First-principles data

## VZr₂Se₆, substitutional bromine impurity at the selenium site (Br_Se) in a sheet, 1 of 24 replaced
HSE06 results
remark: doubtful: it includes the strain energy of another functional's geometry
energy of substitution: -1.14 eV

## YAg7Al5 (space group C2), Si substituting for Al (next to 6 Ag and 4 Al), 1 in 10
r²SCAN results
energy of substitution: 0.79 eV